Simulation summary

Task: estimate the HSE06+D3(BJ)//r2SCAN+rVV10 result for Mn_2 on clean Si(100)-p(2×2) with buckled dimers (most stable structure located, not reacted with the substrate) (remark: the same calculation in r2SCAN+rVV10 missed its lab check; the intact adatom is only metastable).
Answer: binding energy per atom against isolated adatoms (positive if bound) 0.36 eV and energy to detach one atom as an isolated adatom 0.73 eV